With SevenNet-l3i5 (machine-learned potential), we obtain for the (0001) surface plane of Rh7Co2 [P-31m, trigonal] (12.8 Å thick) (remark: not the ground state) a surface energy of 1.33 J/m².
With r²SCAN, we obtain for the (100) surface of Mg2ZnN2 [C2/m] (13.9 Å film) a surface energy of 1.28 J/m².
With HSE12s, we obtain for the (001) surface plane of WSTe [F-43m, cubic] (15.2 Å thick) (remark: doubtful: it includes the strain energy of another functional's geometry) a surface energy of 0.38 J/m².
With GGA-PBEsol, we obtain for the (100) surface plane of YbGa2Al2 [I4/mmm, tetragonal] (4.1 Å thick) a surface energy of 1.09 J/m².